Calculated properties

DD-RSH-CAM predicts that monoclinic ScInO3 [P2/m] has a theoretical direct band gap of 4.942 eV.

evGW@r²SCAN predicts that monoclinic Mo3WO12 [Cm] (+3% biaxial strain in (001), no Poisson relaxation) has a theoretical direct band gap of 4.301 eV.

B3LYP predicts that cubic CsVN2 [Fd-3m] has a theoretical direct band gap of 1.594 eV, a G_VRH of 50.15 GPa, an E_Hill of 131.0 GPa, a second-order elastic constant C11 of 157.9 GPa, a second-order elastic constant C12 of 89.85 GPa and a second-order elastic constant C44 of 65.04 GPa.

GW (G₀W₀@HSE06) predicts that monoclinic Ge2Sb4SeTe7 [Pm] (remark: doubtful) has a theoretical direct band gap of 0.472 eV.

DFT-PBEsol predicts that rhombohedral Lu6UO12 has a theoretical direct band gap of 1.750 eV.

GW (G₀W₀@PBE) gives rhombohedral NaNCO [R3m] (under an applied pressure of 8 GPa) a theoretical direct band gap of 8.035 eV.

DFT-PBEsol gives tetragonal magnesium acetylide (MgC2) [P4_2/mnm] (+1.5% biaxial strain in (110), no Poisson relaxation) a theoretical direct band gap of 2.837 eV.

HSE03 predicts that monoclinic In3AlP3As [Pm] has a theoretical direct band gap of 1.386 eV.